DFT results

crystal & symmetry & case & method & remark & substitution energy [eV] \\
\hline
Sn$_{2}$S$_{3}$Te & P3m1, no. 156 & substitutional I impurity at the Te site (I$_{\mathrm{Te}}$), on 1 of 4 sublattice sites & AM05 & doubtful: it includes the strain energy of another functional's geometry & -0.72 \\
2H-AlP & - & substitutional Pb impurity at the Al site (Pb$_{\mathrm{Al}}$), on 1 of 18 sublattice sites & SevenNet-0 (machine-learned potential) & - & 2.30 \\
Zn$_{2}$SeTe & R3m, no. 160 & substitutional As impurity at the Se site (As$_{\mathrm{Se}}$), on 1 of 7 sublattice sites & PET-OMat-S (machine-learned potential) & - & 1.30 \\
HfZr$_{3}$O$_{8}$ & Pmm2, no. 25 & substitutional Nb impurity at the Zr site (Nb$_{\mathrm{Zr}}$) (site 2 of 2), on 1 of 6 sublattice sites & PET-OMat-S (machine-learned potential) & - & 3.46 \\
Al$_{8}$Se$_{7}$S & Pm, no. 6 & substitutional Sb impurity at the Se site (Sb$_{\mathrm{Se}}$) (site 5 of 7), on 1 of 14 sublattice sites & rSCAN & doubtful: it includes the strain energy of another functional's geometry & 2.99 \\
Hg$_{2}$STe & P3m1, no. 156 & substitutional Ag impurity at the Hg site (Ag$_{\mathrm{Hg}}$) (next to 1 S and 3 Te), on 1 of 18 sublattice sites & PET-OMat-S (machine-learned potential) & - & 0.25 \\
Ga3Al2N5 & Cm & Sn substituting for Al (site 1 of 2), 1 in 6 & PBEsol & - & 4.81 \\
Ge$_{2}$STe & Cm, no. 8 & substitutional Sb impurity at the Ge site (Sb$_{\mathrm{Ge}}$) (site 1 of 2), on 1 of 18 sublattice sites & PBEsol & - & 0.63 \\